Q: What does LAK on r2SCAN geometries give for an O atom (bonded to 1 In and 3 Zn; 3.28 Å from the defect) at an O vacancy holding one H (charge +1; as H on metal; the missing O was bonded to 3 In and 1 Zn; nearest metals Zn at 1.8 Å, In at 2.1 Å, In at 2.4 Å, In at 2.5 Å and Ga at 3.6 Å) in amorphous InGaZnO<sub>4</sub> (remark: such values missed their lab check; a learned potential made the glass)?
A: The ¹⁷O quadrupole coupling C_Q (eQV_zz/h) is 2.90 MHz.